DFT results

According to r2SCAN+rVV10 shifted to the HSE06 gap, Li3Ba2US6 (C2/m) has a refractive index at long wavelengths of 2.18, an electronic permittivity of 4.77, a refractive index at 589 nm of 2.29, a birefringence at long wavelengths of 0.037, a birefringence at 589 nm of 0.036 and a Abbe number of 14.

At the r2SCAN+rVV10 shifted to the HSE06 gap level, C₁₀H₄CuN₅O₂ (P1̄, no. 2) shows a refractive index at long wavelengths of 2.05, an electronic permittivity of 4.21, a refractive index at 589 nm of 2.68, a birefringence at long wavelengths of 0.784, a birefringence at 589 nm of 1.922 and an onset of direct absorption at 1 per μm of 1.93 eV.